compound & space group & functional & L* & color coordinate a* & b* value & C*ab \\
\hline
La3IrPt2Ga3 & P-62m & r2SCAN meta-GGA & 74 & 0.00 & 3 & 3 \\
Ti2Rh3Ir3 & Pm & r2SCAN meta-GGA & 83 & 0.00 & -4 & 4 \\
V6CoGa & Pm-3 & r2SCAN meta-GGA & 85 & 0.00 & 3 & 3 \\
Pd6Pt5Sn & Cmmm & r2SCAN meta-GGA & 86 & 1 & 4 & 4 \\
Sr3Zn2Sn4 & C2/m & r2SCAN meta-GGA & 75 & 0.00 & 2 & 2 \\
Y5HfAs6 & C2/m & r2SCAN meta-GGA & 68 & -1 & 0.00 & 1 \\
CaRhGa6 & P4/mmm & r2SCAN meta-GGA & 80 & 1 & 0.00 & 1 \\
PtCu3Au2 & Cmmm & r2SCAN meta-GGA & 84 & 1 & 8 & 8 \\
ScNbB3 & Cmcm & r2SCAN meta-GGA & 73 & -1 & 1 & 1 \\
SrCu5In2 & Immm & r2SCAN meta-GGA & 89 & 0.00 & 13 & 13 \\
LaZnSi2 & I41/amd & r2SCAN meta-GGA & 80 & 3 & 3 & 4 \\
Sc2Ir3Zn & P-3m1 & r2SCAN meta-GGA & 77 & 1 & 9 & 9 \\
BaGeP & P2_1/m & r2SCAN+rVV10 & 62 & -2 & 7 & 8 \\
Zr2TiAg & P4/mmm & r2SCAN meta-GGA & 84 & 1 & 8 & 9 \\
Ni3Cu2Zn2 & C2/m & r2SCAN meta-GGA & 83 & 0.00 & 5 & 5 \\
YScSn2 & Pmc2_1 & r2SCAN meta-GGA & 73 & 2 & -1 & 2 \\